{"formula": "freestanding (100)-oriented antipolar Pbca Hf0.5Zr0.5O2 thin film with a thickness of 4 cation layers", "case": "indexed on a 10.0 × 5.2 × 5.1 Å cell, Hf and Zr in alternate planes, bare", "xc": "r²SCAN+rVV10", "remark": "not checked against measurements; it may have no barrier to the lower form; only metastable", "surface formation energy (mean of both faces) [J/m²]": 2.23, "total energy relative to the bulk m-phase (P21/c) [meV per cation]": 942.3, "energy relative to the most stable structure found for this film [meV per cation]": 156, "absolute vacuum-level difference between the two surfaces [eV]": 0.00}
{"formula": "slab model of the orthorhombic Pbcn HfO2 (100) surface (free-standing, 6 cation layers)", "case": "indexed on a 4.9 × 5.7 × 5.2 Å cell, with 1 × (O replaced by NH) on each face per 30 Å² cell", "xc": "LDA on r²SCAN+rVV10 geometries", "remark": "not checked against measurements; it may have no barrier to the lower form; only metastable", "surface formation energy (mean of both faces, relative to the crystal and free NH3 and H2O at 0 K) [J/m²]": 2.84, "formation energy relative to bulk monoclinic P21/c and gas-phase NH3 and H2O at 0 K [meV per cation]": 1062.1, "surface functionalization energy per O replaced by NH (from the bare film, reactant NH3, byproduct H2O, negative if downhill) [eV]": 1.323}